Computed values

r2SCAN run on IrNb2Ta3 (space group Cmmm) finished: mean Bader charge (Ta) = 0.48 e, mean Bader charge (Nb) = 0.19 e, mean Bader charge (Ir) = -1.82 e
r²SCAN+rVV10 run on CuNaTe3Zr (space group Pnma) finished: quadrupole coupling size (Cu) = 9.82 MHz, highest NQR line (Cu) = 4.96 MHz, field gradient Vzz (Zr) = -3.13 ×10²¹ V/m², field gradient's asymmetry (Zr) = 0.01, quadrupole coupling size (Zr) = 13.3 MHz, highest NQR line (Zr) = 3.99 MHz
r2SCAN run on Ag2FePt5 (space group I4/mmm) finished: bulk modulus = 198 GPa
r²SCAN+rVV10 run on Ca3PdSb2 (space group Pnma) finished: electron mass (along c) = 0.53 m_e, electron mass (along b) = 0.61 m_e, electron mass (along a) = 0.73 m_e